HSE06 hybrid DFT predicts that Cd2HfAlPd4 (P4/mmm) (1 + 1 superlattice) has a formation energy of -0.7 eV per atom. HSE06 hybrid DFT gives LaGdTa2O8 (No. 2) (2 + 2 superlattice) a computed band gap of 5.5 eV. PBEsol+D3(BJ) gives AuCu3 (No. 139) a density of states within about 0.4 eV of the Fermi level of 0.295 states/eV per atom. PET-OMat-S (machine-learned potential) predicts that Sc2Co3Ir3B4 (P6/mmm) (1 + 1 superlattice) has a shear modulus (Hill average) of 110.9 GPa, a Young's modulus (Hill average) of 286.8 GPa, an elastic constant C11 of 384.2 GPa, an elastic constant C12 of 128.6 GPa, an elastic constant C13 of 188.8 GPa and an elastic constant C33 of 298.0 GPa.